Calculated properties

compound; symmetry; case; functional; remark; result
Al3Ta intermetallic; No. 139; nearest-neighbor V_Al–C_i pair, vacancy on the 4d Al site, D022 structure; LAK + defect scattering theory; "not checked against measurements; only the initial slope, as a whole at.% may add far less; spin-orbit coupling would change it"; orientationally averaged specific residual resistivity (dilute limit) 90.1 μΩ cm per at.%
Al2La intermetallic; No. 227; nearest-neighbor V_La–N_i pair; LAK + defect scattering theory; not checked against measurements; dρ_0/dc (c → 0) 58.7 μΩ cm per at.%
CuAl intermetallic; No. 12; nearest-neighbor V_Al–N_i pair, vacancy on the 4i Al site whose nearest neighbor is Cu at 2.50 Å, cell with β = 125°; PBEsol + defect scattering theory; "not checked against measurements; only metastable, as the same atoms are lower as a pair"; orientationally averaged specific residual resistivity (dilute limit) 28.8 μΩ cm per at.%
NiAl intermetallic; No. 221; one excess Al atom, having taken the site of one Ni, which it pushed off; PBEsol + defect scattering theory; "not checked against measurements; a host atom left its site as it relaxed; may depend on the cell's size"; dρ_0/dc (c → 0) 11.0 μΩ cm per at.%
Al3V intermetallic; No. 139; nearest-neighbor Vac_Al–N_i pair, vacancy on the 4d Al site, D022 structure; r2SCAN + defect scattering theory; "not checked against measurements; only the initial slope, as a whole at.% may add far less"; "orientationally averaged specific residual resistivity (dilute limit) 139 μΩ cm per at.%; Δρ0,a/c in the dilute limit 152 μΩ cm per at.%; specific residual resistivity along the c axis (dilute limit) 114 μΩ cm per at.%"
Al5W intermetallic; No. 182; nearest-neighbor V_Al–N_i pair, vacancy on the 6g Al site; LAK + defect scattering theory; "not checked against measurements; only the initial slope, as a whole at.% may add far less; may not be converged with the cell's size; probably only metastable against splitting into two defects"; orientationally averaged specific residual resistivity (dilute limit) 27.8 μΩ cm per at.%
cobalt silicide (CoSi2); No. 225; one excess Ir atom, having taken the site of one Co, which it pushed off; r2SCAN + defect scattering theory; "not checked against measurements; less reliable, as a host atom has left its site"; dρ_0/dc (c → 0) 8.25 μΩ cm per at.%
Al3Ni intermetallic; No. 62; nearest-neighbor V_Al–N_i pair, vacancy on the 8d Al site; PBEsol + defect scattering theory; "not checked against measurements; only metastable, as the same atoms are lower as a pair"; orientationally averaged specific residual resistivity (dilute limit) 44.0 μΩ cm per at.%